Calculated properties

1. first transition state in the aqueous cleavage of the Si-N bond of Si(NH2)3-NHSiH3 (a cluster model of silicon nitride) by two HF, 3 further explicit waters, etchant at 1 mol/L, its parts already together, associative path; at this point: Si-F forms: B3LYP-D4/C-PCM Si–N(leaving group) distance 1.705 Å, abs(ν_imag) 84 cm^-1, forming Si–F bond distance 2.424 Å, angle θ between the incipient bond and the bond to the leaving group (LG) 77 degrees